DFT results

Calculations on gaseous Mg(OH)(acac) (name: (acetylacetonato)(hydroxo)magnesium) with ωB97X-D3(BJ) yield a shortest distance from the central magnesium atom to a ligand oxygen atom of 1.784 Å, a maximum centre-to-ligand Mg–O distance of 1.937 Å, an O-Mg-O bond angle (min.) of 93 degrees and a largest O–Mg–O bond angle of 136 degrees.